DFT results

Formula & Symmetry & Case & Functional & Result \\
\hline
C7H4Cl2O & P21 & -3% biaxial strain in the (001) plane & HSE06+D3 & longest H bond length in the first coordination shell 1.105 Å; out-of-plane strain ε$_{⊥}$ for the (001) orientation 4.162 % \\
triclinic C$_{10}$H$_{14}$MgN$_{4}$O$_{8}$ & P-1, #2 & -1.5% (001) biaxial strain & HSE06+D3 & longest H bond length in the first coordination shell 1.083 Å \\
triclinic C$_{13}$H$_{12}$N$_{2}$O$_{2}$ & P-1, #2 & under an applied pressure of 2 GPa & rVV10 & longest H bond length in the first coordination shell 1.097 Å; volume strain ε$_{V}$ -10.56 % \\
orthorhombic LaCoH$_{5}$ & Immm, #71 & - & r2SCAN meta-GGA & longest H bond length in the first coordination shell 1.907 Å \\